Computed values

We ran LDA on IrRh2Te3S6 (space group C2/m) (remark: doubtful: it includes the strain energy of another functional's geometry) and found that its formation energy referenced to the R-3m phases of RhTeS2 and IrTeS2 is -1.142 meV atom⁻¹.